Computed values

We ran r²SCAN on Sr₂Rh₂P in C2/c, #15 and found that its mean interband ε2 from 800 to 2500 nm is 26.

When AmCl4 in P-1 is calculated with r²SCAN+rVV10, the volume is 28.1 Å³/atom.

When LaCe2I6 in P-1 is calculated with r²SCAN+rVV10, the magnetisation is 0.096 T.

When ScCu₄Si₂ in P4₂/mnm, #136 is calculated with r²SCAN, the field gradient Vzz (Sc) is -1.14 ×10²¹ V/m², the field gradient's asymmetry (Sc) is 0.51, the quadrupole coupling size (Sc) is 6.07 MHz, the highest NQR line (Sc) is 1.27 MHz, the field gradient Vzz (Cu) is -0.83 ×10²¹ V/m² and the field gradient's asymmetry (Cu) is 0.40.

We ran r²SCAN+U on Ba₂LuCu₃O₆ in P4/mmm, #123 and found that its calculated least direct gap is 1.55 eV.

We ran r²SCAN+rVV10 on K2ZrTeSe2 in Cmcm and found that its field gradient Vzz (K) is -1.24 ×10²¹ V/m², its field gradient's asymmetry (K) is 0.97, its quadrupole coupling size (K) is 1.81 MHz, its highest NQR line (K) is 1.04 MHz, its field gradient Vzz (Zr) is 5.66 ×10²¹ V/m² and its field gradient's asymmetry (Zr) is 0.52.

We ran r²SCAN on Y₃Au₂Ge₄ in C2/m, #12 and found that its elastic constant (C11) is 147 GPa, its elastic constant (C12) is 71.8 GPa, its elastic constant (C13) is 57.1 GPa, its elastic constant (C22) is 181 GPa, its elastic constant (C23) is 62.3 GPa and its elastic constant (C33) is 176 GPa.

We ran r²SCAN+rVV10 on CaPbCdBr₆ in P3̄1c, #163 and found that its calculated least direct gap is 3.57 eV and its calculated band gap with spin-orbit coupling is 2.93 eV.

We ran r²SCAN+rVV10 on CsPbScCl6 in P312 and found that its mean Bader basin volume (Cs) is 39.4 Å³, its mean Bader basin volume (Pb) is 24.5 Å³, its mean Bader basin volume (Sc) is 9.7 Å³ and its mean Bader basin volume (Cl) is 34.7 Å³.

When Er₄Ni₁₃C₄ in Cmmm, #65 is calculated with r²SCAN, the shear modulus is 72.9 GPa, the Young's modulus is 192 GPa, the Poisson ratio is 0.32, the density is 9.40 g/cm³, the hydrostatic bulk modulus is 177 GPa and the universal anisotropy index is 0.20.

When Sc₃SiC in P4/mbm, #127 is calculated with r²SCAN, the bulk modulus is 114 GPa.

We ran r²SCAN on Pb₂Pm₂O₇ in Fd3̄m, #227 and found that its distance to the next valence band is 0.00 eV.

We ran r²SCAN+U on CaFe₄(PO₄)₄ in P1, #1 and found that its calculated band gap is 1.21 eV.

We ran r²SCAN on Cu₇Ag in I4/mmm, #139 and found that its shear modulus is 49.6 GPa, its Young's modulus is 134 GPa, its Poisson ratio is 0.35, its density is 9.41 g/cm³, its hydrostatic bulk modulus is 152 GPa and its universal anisotropy index is 1.8.

We ran r²SCAN+rVV10 on Rb-struvite (RbMgPO₄·6H₂O) and found that its density is 2.25 g/cm³.

We ran r²SCAN on CaLaMg₂ in P4/mmm, #123 and found that its permittivity at 633 nm (ε1) is -7.9 and its permittivity at 633 nm (ε2) is 15.